{"formula": "Al/Ir-terminated IrAl(110): Al(Me-amd)(C2H5)* -> Al(C2H5)* + Me-amd*", "case": "Me-amd: N,N'-dimethylacetamidinate", "xc": "optB88-vdW//rev-vdW-DF2", "remark": "the same calculation in rev-vdW-DF2 missed its lab check; the saddle has no imaginary mode on a rigid slab", "forward barrier Ea,fwd, referenced to the adsorbed reactant [eV]": 0.25}
{"formula": "first transition state in the aqueous cleavage of the Ga-N bond of [Ga(OH)3-NH2]⁻ (a cluster model of GaN in an alkali) by HF2⁻", "case": "3 further explicit waters, etchant at 1 mol/L, a path on which the metal first binds the new group; at this point: Ga-F forms", "xc": "B3LYP-D4/C-PCM", "remark": "continuum solvation is poor at so high a charge", "r(Ga–N_leaving) [Å]": 1.993, "absolute value of the imaginary frequency [cm⁻¹]": 72, "Ga···F distance for the bond being formed [Å]": 2.651, "bond angle between the attacking and departing groups [degrees]": 78}
{"formula": "Mo(110) surface with a 1/2 ML (2×1) oxygen overlayer in threefold sites", "case": "Cl atom (in C3H7Cl2Si; bonded to Si; one of 2 alike) of reacted Si(nPr)Cl3 (split into C3H7Cl2Si (on O) and Cl (on Mo)), adsorbed at an areal density of 0.89/nm²", "xc": "RPBE ΔSCF on r2SCAN+rVV10 geometries", "remark": "not checked against measurements; other products may be lower", "core-level Cl 2p3/2 binding-energy shift (relative to Cl bonded to Si in gaseous Si(nPr)Cl3, after adding the adsorbate-free surface's work function) [eV]": -1.04}
{"formula": "gas-phase reaction SiF4(CO) → SiF4 + CO", "xc": "ωB97M(2)//PBE0-D3(BJ)", "remark": "not checked against measurements; a ligand is only loosely held", "bond dissociation enthalpy, ΔH_298 [kJ/mol]": 2.8}
{"formula": "gaseous GaH2(SiMe3)⁻", "case": "doublet, anion of: dihydrido(trimethylsilyl)gallium", "xc": "ωB97X-D3(BJ)", "zero-point vibrational energy (ZPVE) [eV]": 3.337}
{"formula": "hydroxylated α-Al2O3(0001), with 15.3 bridging OH per nm²", "case": "band of the symmetric Mo-F stretch of F bonded to Mo (mixed with the bend of OH bonded to two Al; one mode per cell) at the reacting site after the step O-MoF5* + H2O → O-MoF4(OH)* + HF (earlier: MoF6 binds at O-H and loses F as HF), 1.4 nm² cell", "xc": "DFT (PBEsol)", "remark": "not checked against measurements; the product may have lower forms; less sure, as it couples to atoms that were held", "out-of-plane IR intensity per cell [km/mol]": 52}
{"formula": "α-cristobalite SiO2(101) with 4.9 Q3 silanols (single Si-OH) per nm²", "case": "reaction O-Hf(NEtMe)3* + tBuOH → O-Hf(NEtMe)2(OtBu)* + HNEtMe (co-reactant's ligand exchange; following O-H* + Hf(NEtMe)4 → O-Hf(NEtMe)3* + HNEtMe; the grafted Hf is bonded to one O and one OH of the surface), slab model with a 1.63 nm² lateral cell", "xc": "ωB97M-V//r2SCAN+rVV10", "remark": "not checked against measurements", "adsorption energy before reaction (negative if bound) [eV]": -0.91, "overall reaction energy, from separated reactants to separated products [eV]": -0.51, "best-site reaction energy including product desorption, from separated reactants to separated products (best of the sites found) [eV]": -0.86, "reaction energy excluding product desorption (separated reactants to adsorbed products) [eV]": -1.36, "E_des (product) [eV]": 0.85}
{"formula": "tetragonal P42/nmc phase of HfO2 with Y (3.12% of cation sites) and Sc (3.12% of cation sites), charge-balanced by vacancies on 1.56% of the O sublattice", "case": "fully relaxed, single Hf30YScO63 SQS", "xc": "DFT-LDA", "remark": "not checked against measurements; the tetragonal cell is distorted, and is tetragonal only on average", "shortest lattice parameter of the pseudocubic cell [Å]": 5.013, "intermediate axis length of the pseudocubic unit cell [Å]": 5.040, "longest edge of the pseudocubic cell [Å]": 5.099}
{"formula": "amorphous InGaZnO4 with a low mass density of 5.53 g cm⁻³", "case": "O atom (neighbours Ga at 1.89 Å (which has 4 O), Zn at 2.07 Å (5 O), In at 2.18 Å (5 O), In at 2.34 Å (6 O); H at 2.25 Å; 2.25 Å from the defect) at interstitial H (charge 0; as H on metal; nearest metals Zn at 1.8 Å, In at 2.4 Å, Zn at 2.5 Å, In at 2.9 Å and Ga at 3.2 Å)", "xc": "LAK on r2SCAN geometries", "remark": "a learned potential made the glass; this form is never the stable one in HSE06", "local s spin magnetization inside the PAW sphere [electrons]": 0.006, "p component of the local spin magnetization in the PAW sphere [electrons]": 0.070}
{"formula": "OH/H-terminated Si0.5Ge0.5(100) (OH on Si and H on Ge in each dimer, alternating sides of the row)", "case": "etch step (*Ge)(*GeH)(*Si)Si(OH) + HBr(g) → (*Ge)(*GeH)(*Si)SiBr + H2O(g) (HBr replacing OH), Si site, nearest neighbors before the step: O 1.66 Å, Si 2.36 Å, Ge 2.40 Å, Ge 2.47 Å, bond broken: 1.66 Å, cell area: 1.22 nm²", "xc": "rev-vdW-DF2//r2SCAN+rVV10", "remark": "r2SCAN+rVV10 missed its lab check on barriers; one random arrangement of the alloy", "activation barrier relative to the adsorbed reactants [eV]": 0.57, "transition-state energy relative to the separated reactants [eV]": 0.10, "reverse activation barrier with respect to the adsorbed final state [eV]": 0.82}
{"formula": "an isolated pair of neutral Al and Kr atoms", "case": "lowest electronic state found, relative to the separate atoms", "xc": "scalar-relativistic LDA", "remark": "not checked against measurements", "interatomic potential energy U(r) at r = 1.1 Å [eV]": 67.12, "interatomic potential energy U(r) at r = 1.2 Å [eV]": 46.80, "interatomic potential energy U(r) at r = 1.3 Å [eV]": 32.37, "interatomic potential energy U(r) at r = 1.4 Å [eV]": 22.26, "interatomic potential energy U(r) at r = 1.5 Å [eV]": 15.28, "interatomic potential energy U(r) at r = 1.6 Å [eV]": 10.50}
{"formula": "the aqueous cleavage of the Hf-O bond of HfF3-OSi(OH)3 (a cluster model of a silicate of Hf) by HF", "case": "3 further explicit waters, etchant at 1 mol/L, an alternative to the lowest path found, a path on which the metal first binds the new group", "xc": "ωB97M-V/C-PCM//B3LYP-D4", "remark": "this method missed its lab check; the metal has fewer neighbors than in many solids, so may react far more easily than its film; the metal may hold too few waters; ωB97M-V's barriers on metals are below measured ones; forms with a further bridge, which can be much lower, were left out", "Gibbs free energy barrier at 25 °C (largest rise from the reactants or any preceding minimum) [kJ/mol]": 56.3}